compound & case & theory & remark & result \\
\hline
product complex of the gas-phase protolysis Ni(EtCp)2 + CH3OH → Ni(CH3O)(EtCp) + EtCpH & triplet; EtCpH: 1-ethylcyclopentadiene & PW6B95-D3(BJ)//ωB97X-D3(BJ) & not checked against measurements & relative enthalpy ΔH at 298 K (isolated reactants taken as zero) 57.2 kJ mol⁻¹ \\
Ge-I & ($\mathrm{S_{Ge}}$ + $\mathrm{As_{Ge}}$) complex, exp. lattice, q = +1, C3v & GGA-PBEsol & - & average distance between the defect S and its 3 neighbouring Ge atoms in a supercell of 64 lattice sites sampled at a single k-point 2.391 Å \\
pristine Ta(110) & C atom (in C2H5; bonded to 3 H and C, and to Ta of the surface) of reacted ZnEt2 (split into C2H5Zn (on Ta) and C2H5 (on Ta)), areal coverage of 0.81 per square nanometer & r2SCAN ΔSCF on r2SCAN+rVV10 geometries & not checked against measurements; other products may be lower & C 1s core-level shift vs. C bonded to 3 H and C in gaseous DEZ (adsorbate-free surface work function added) -0.51 eV; initial-state part of the C 1s shift (relative to C bonded to 3 H and C in gaseous ZnEt2, after adding the adsorbate-free surface's work function) 2.36 eV; final-state (screening) part of the C 1s shift (relative to C bonded to 3 H and C in gaseous ZnEt2, after adding the adsorbate-free surface's work function) -2.87 eV \\
clean MgO(100) & ligand transfer O* + BF3 → O-BF2* + F*, which hands F to a top Mg atom (originally bonded to 5 O), periodic surface cell, 1.41 nm² in area & r2SCAN+rVV10 & the saddle may be that of another motion & TS Bader partial charge on the reacting Mg atom 1.76 e; TS Bader partial charge on the reacting O atom -1.72 e; TS Bader partial charge on the reacting B atom 2.46 e; TS Bader partial charge on the reacting F atom -0.92 e \\